Calculated properties

| Formula | Space group | System | Theory | Result |
|---|---|---|---|---|
| hexagonal TiSe2 | P63mc | +1.6% biaxial strain in the (0001) plane | optB88-vdW | lowest q = 0 optical phonon frequency ν_opt (minus sign if imaginary) 28.94 cm^-1 |
| trigonal InSbSSe2 | P3m1 | +4.5% shear strain between [11-20] and [1-100] | rVV10 | strain energy 2.179 meV atom⁻¹; σ_shear 0.539 GPa |